Simulation summary

crystal & symmetry & system & theory & remark & surface energy [J/m²] \\
\hline
(001)-oriented Co$_3$Cu$_2$ surface & C2/m, #12 & 3.9 Å thick film & PBE & doubtful: it includes the strain energy of another functional's geometry & 2.37 \\
Y2Ni2BiSb & R3m & (11-20) surface, 6.8 Å film & PBE & - & 1.16 \\
(110)-oriented L10 PtFe surface & - & 7.6 Å thick film & PBEsol & - & 2.56 \\
(10$\bar{1}$1)-oriented nickel monoaluminide surface & P6/mmm, #191 & 7.6 Å thick film & EAM (force field) & - & 1.63 \\
(001)-oriented eta-AuSn$_4$ surface & Ccce, #68 & 6.5 Å thick film & PBEsol & - & 0.57 \\
(110)-oriented L10 CoNi surface & - & 6.9 Å thick film & MACE-MPA-0 (machine-learned potential) & - & 2.43 \\
(100)-oriented α-cesium bifluoride surface & I4/mcm, #140 & 9.2 Å thick film & CHGNet 0.3.0 (machine-learned potential) & - & 0.14 \\
(11$\bar{2}$0)-oriented ordered SnS$_{0.4}$Se$_{0.6}$ surface & R$\bar{3}$m, #166 & 8.4 Å thick film & PBE & - & 0.16 \\